Task: estimate the ωB97X-D3(BJ) result for gaseous ScCp2(SiH3)⁻ (doublet, anion of: bis(cyclopentadienyl)(silyl)scandium).
Answer: shortest Sc-C distance (center to ligand) 2.455 Å, longest Sc-C distance (center to ligand) 2.530 Å, Sc-Si distance 2.805 Å, Cp-Sc-Cp angle 138 degrees, smallest Cp-Sc-Si angle 110 degrees and largest Cp-Sc-Si angle 112 degrees